trigonal GeBiSb3Te7 (P3m1, no. 156), -3.6% (0001) biaxial strain, out-of-plane dimension fixed
functional: rev-vdW-DF2
E(ε) − E(0): 27.48 meV per atom
avg. in-plane stress (+ = tension): -4.126 GPa

trigonal Co2NiSi6 (P-3m1, no. 164), under uniaxial strain of -1.2% in the [0001] direction
functional: MACE-MPA-0 (machine-learned potential)
E(ε) − E(0): 1.545 meV per atom
uniaxial stress (tension positive): -3.239 GPa

cubic Ta6SnGe (Pm-3, no. 200), +1.5% (001) biaxial strain, out-of-plane dimension fixed
functional: PET-OMat-S (machine-learned potential)
E(ε) − E(0): 9.877 meV per atom
avg. in-plane stress (+ = tension): 5.644 GPa

monoclinic SnGe3Se4 (Pm, no. 6), under uniaxial strain of -0.75% in the [010] direction
functional: DFT (LDA)
E(ε) − E(0): 0.283 meV per atom
uniaxial stress (tension positive): -0.500 GPa

WMoC2 (P63/mmc), -0.75% biaxial strain in the (0001) plane
functional: PET-OMat-S (machine-learned potential)
E(ε) − E(0): 2.703 meV per atom
avg. in-plane stress (+ = tension): -5.562 GPa

orthorhombic AlTaO4 (Cmc2_1, no. 36), +0.75% equibiaxial strain in (001)
functional: DFT-PBEsol
E(ε) − E(0): 1.193 meV per atom
avg. in-plane stress (+ = tension): 2.346 GPa

trigonal Ti2Sn3S5Se5 (P3m1, no. 156), +1.5% equibiaxial strain in (0001)
functional: PBE+D3(BJ)
E(ε) − E(0): 4.075 meV per atom
avg. in-plane stress (+ = tension): 1.974 GPa

zinc-blende AlP (F-43m), -1.5% uniaxial strain along [001]
functional: DFT-PBEsol
E(ε) − E(0): 1.180 meV per atom
uniaxial stress (tension positive): -1.203 GPa

orthorhombic Hf2ZrNbO8 (Amm2, no. 38), under uniaxial strain of +0.75% in the [100] direction
functional: DFT-PBEsol
E(ε) − E(0): 0.438 meV per atom
uniaxial stress (tension positive): 1.910 GPa

monoclinic Na2ZnHfO4 (C2/m, no. 12), +2.4% shear deformation between [010] and [100]
functional: DFT-PBE
E(ε) − E(0): 0.976 meV per atom
shear stress: 1.058 GPa

calcite-type AlBO3, +1.5% equibiaxial strain in (0001)
functional: PET-OMat-S (machine-learned potential)
E(ε) − E(0): 6.699 meV per atom
avg. in-plane stress (+ = tension): 8.707 GPa

WS2, sheet, -0.8% biaxial strain in its plane
functional: GFN1-xTB (tight binding)
E(ε) − E(0): 1.693 meV per atom
mean in-plane 2D stress (positive = tensile): -1.156 N/m

WMoO6, freestanding sheet, biaxially strained in plane by +1.5%
functional: PET-MAD-S 1.6 (machine-learned potential)
E(ε) − E(0): 6.820 meV per atom
mean in-plane 2D stress (positive = tensile): 4.117 N/m

hexagonal SrGa2 (P6/mmm, no. 191), under uniaxial strain of +0.8% in the [1-100] direction
functional: PET-OMAD-S (machine-learned potential)
E(ε) − E(0): 0.417 meV per atom
uniaxial stress (tension positive): 0.652 GPa

pre-perovskite PbTiO3 (I4/m, no. 87), +0.75% equibiaxial strain in (001)
functional: PET-MAD-S 1.6 (machine-learned potential)
E(ε) − E(0): 0.470 meV per atom
avg. in-plane stress (+ = tension): 0.678 GPa

orthorhombic Co5Pd (Amm2, no. 38), +3% equibiaxial strain in (001)
functional: PET-OMat-S (machine-learned potential)
E(ε) − E(0): 20.37 meV per atom
avg. in-plane stress (+ = tension): 8.891 GPa

A15 Mo3Si, +1.5% shear deformation between [110] and [001]
functional: PET-OMAD-S (machine-learned potential)
E(ε) − E(0): 1.161 meV per atom
shear stress: 1.723 GPa

tetragonal Ti4Nb3Al9 (P4/mmm, no. 123), -3% (001) biaxial strain, out-of-plane dimension fixed
functional: DFT-PBEsol
remark: doubtful
E(ε) − E(0): 30.40 meV per atom

ZnHgSSe (R3m), -2% uniaxial strain along [11-20]
functional: DFT-PBEsol
E(ε) − E(0): 1.814 meV per atom
uniaxial stress (tension positive): -1.173 GPa

tetragonal Fe2Co2Pd (I4mm, no. 107), +2.25% (100) biaxial strain, out-of-plane dimension fixed
functional: PET-OMat-S (machine-learned potential)
E(ε) − E(0): 13.93 meV per atom
avg. in-plane stress (+ = tension): 7.648 GPa

orthorhombic BaSrZr2O6 (Pmm2, no. 25), +1.5% equibiaxial strain in (001)
functional: DFT-r2SCAN
E(ε) − E(0): 7.081 meV per atom
avg. in-plane stress (+ = tension): 5.048 GPa

trigonal W3MoSe5Te3 (P3m1, no. 156), +3% shear deformation between [11-20] and [0001]
functional: rev-vdW-DF2
E(ε) − E(0): 1.108 meV per atom
shear stress: 0.515 GPa

chalcopyrite MgSiP2 (I-42d), -1.6% uniaxial strain along [001]
functional: MACE-MPA-0 (machine-learned potential)
E(ε) − E(0): 0.592 meV per atom
uniaxial stress (tension positive): -0.540 GPa

trigonal In3Ga2AlN6 (P3m1, no. 156), under uniaxial strain of -1.5% in the [11-20] direction
functional: GFN1-xTB (tight binding)
E(ε) − E(0): 1.040 meV per atom
uniaxial stress (tension positive): -1.516 GPa